DFT results

1. low-density a-InGaZnO$_4$ model with ρ = 5.24 g·cm⁻³, O atom (bonded to 1 In, 1 Ga and 1 Zn; 3.07 Å from the defect) at an O vacancy holding one H (charge -1; as H on metal; the missing O was bonded to 2 In and 2 Zn; nearest metals In at 1.5 Å, In at 2.1 Å, Zn at 2.5 Å, Zn at 2.6 Å and Ga at 3.9 Å): LAK on r2SCAN geometries (remark: such values missed their lab check; a learned potential made the glass; metals trap two of the electrons, and in HSE06 such forms are almost never as stable as charge +1) ¹⁷O NMR quadrupolar coupling parameter C_Q 4.84 MHz
2. amorphous Al2O3, reaction Al-O + HBr → Al-Br + H-O of one molecule with one Al-O bond, mean over 3 typical bonds: rev-vdW-DF2 on r2SCAN+rVV10 geometries (remark: the same calculation in r2SCAN+rVV10 missed its lab check on reaction energies; a learned potential made the glass; the search is unsure in glasses with a metal; many such bonds gave no path; at some sites the attacked bond doesn't fully break) ΔE$_r$ with respect to the isolated gas molecule and the empty glass host (exothermic if < 0) 2.70 eV
3. interstitial F in a stack of monoclinic ZrO2(010) between TiN(001) electrodes, 1.9 Å from the electrode's outer plane at interface 1, 9.2×10¹³ per cm²: r²SCAN (remark: one site in one model; the defect moves or rebonds away from this site) number of electrons transferred from the defect to the electrode (Bader) -0.41, F–Ti bond length, the shortest bond of the F atom 2.04 angstrom, charge state of the F atom by Bader charge partitioning -0.80 e
4. SiH(NMe2)3 adsorbed on fluorinated monoclinic HfO2(-111), with 18.3 F per nm², coverage 0.76 per nm², intact: r2SCAN+rVV10 (remark: the surface is metastable, as it has a lower form; a bond of the surface opens) distortion energy of the surface on adsorption 2.43 eV, deformation energy of the adsorbate 0.96 eV, adsorbate-slab interaction energy, excluding deformation energies -5.01 eV, nonlocal dispersion contribution to the adsorption energy -0.35 eV